DFT results

Compound	Symmetry	System	Functional	Remark	Result	experiment
Ga2InSc2N5	Cm, #8	-	PET-OMAD-S+D3(BJ) (machine-learned potential)	-	θD^el 627.1 K	-
Cd2SSe	P3m1	neutral Se vacancy, 36-atom cell	DFT (PBEsol)	-	average outward displacement of the defect's nearest neighbors -0.289 Å; maximum change in position of a host atom 0.719 Å	-
(11-20)-oriented AgCo surface	R-3m, #166	9.5 Å thin film	revPBE	doubtful: it includes the strain energy of another functional's geometry	surface energy γ 1.1 J m-2	-
gallium selenide	-	Si replacing Ga (Si_Ga) in a sheet, +2% in-plane biaxial strain, 1 in 18 substituted	MACE-MPA-0 (machine-learned potential)	-	ΔE_sub 0.9 eV	-
germanium	-	substitutional As (As_Ge), 12.5% As-doped	GFN1-xTB (tight binding)	-	D(E) averaged from about 0.4 eV below to about 0.4 eV above EF 0.392 states/eV per atom	-
Ge3As4	I-43d	Ce substituting for Ge, 1 in 12	DFT (PBEsol)	-	ΔE_sub -2.3 eV	-
magnesium metastannate	C2/m, #12	-	DFT (PBE)	-	static dielectric constant 13	MgSnO3 (phase not stated): static permittivity = 33 (ceramic, 293 K, at 1 MHz)
ThCr2Si2-type LaCo2P2	I4/mmm	(101) surface, 7.1 Å film	DFT (PBE)	-	D(E) averaged from about 0.2 eV below to about 0.2 eV above EF 0.592 states/eV per atom; largest local magnetic moment (spin contribution) 0.000 Bohr magnetons	-
SnBiSbSe4	-	Cd substituting for Bi in a sheet, 1 in 4	DFT (PBEsol)	-	ΔE_sub 0.3 eV	-
GeSi11	Cm, #8	neutral vacancy on the Si sublattice (V_Si) (site 11 of 11), 36-atom simulation cell	DFT-LDA	doubtful	M_tot per cell 0.461 Bohr magnetons; largest local magnetic moment (spin contribution) 0.087 Bohr magnetons	-
K2PtC2	P-3m1	-	DFT (PBE)	-	theoretical electronic band gap 0.9 eV	-
ScGeSbTe4	R3m, #160	sheet, 1 monolayer	rSCAN	doubtful: it includes the strain energy of another functional's geometry	formation enthalpy -0.3 eV per atom	-
Ge2Si3C3Sn2	P3m1	neutral Li interstitial, 30-atom cell, from the pure elements	DFT (PBE)	-	formation energy 0.8 eV	-
alpha-cristobalite silica	P4_12_12, #92	-	DFT-LDA	doubtful: it includes the strain energy of another functional's geometry	formation enthalpy -3.1 eV per atom	formation enthalpy = -909.5 kJ/mol, or -3.142 eV/atom (α-cristobalite, 298 K)
(0 1 0)-oriented CrVAs2 surface	Pmc2_1, #26	6.2 Å thin film	DFT-LDA	-	theoretical electronic band gap 0.0 eV	-
SnGe3I8	R-3m, #166	-	DFT-LDA	-	V/N 35 Å³ per atom	-
ZrHfO3Te	Pmm2, #25	sheet, 2-layer-thick film	PBE+D3(BJ)	doubtful	electron affinity χ 4.1 eV	-
(1 0 0)-oriented NbTaAsP surface	Imm2, #44	5.0 Å thin film	DFT (PBEsol)	-	surface energy γ 2.7 J m-2	-
YNbO4	P2/c	-	DFT (PBEsol)	without LO-TO splitting	highest-frequency Γ mode without LO–TO splitting 795 cm⁻¹	YNbO4 (M fergusonite (monoclinic), C2/c): highest zone-centre phonon = 815 cm⁻¹ (powder, Raman-active modes only, Raman spectroscopy)
WMoO4	Cm	-	PBE+D3(BJ)	-	formation enthalpy -1.9 eV per atom	-
(1 1 0)-oriented aluminum arsenide surface	-	4.1 Å thin film	DFT (PBE)	-	average nearest-neighbor distance 2.414 Å; geometric slab thickness excluding atomic radii 2.486 Å; shortest interatomic distance 2.414 Å	-
(1 1 0)-oriented NiTiGe2 surface	Pmn2_1, #31	9.8 Å thin film	DFT (r2SCAN)	-	E_vac − EF 4.5 eV	-
(0 1 0)-oriented Ge2BiSbTe5 surface	Cm, #8	12.3 Å thin film	hybrid DFT (HSE06)	doubtful: the k-mesh, or the interpolation on it, may be too coarse	theoretical electronic band gap 1.2 eV	-
theta-Al2O3	C2/m	(001) surface, 22.0 Å film	DFT (PBE)	-	theoretical lowest direct band-gap energy E_dir 2.787 eV	bulk Al2O3 (α, R-3c): band gap = 8.8 eV (direct)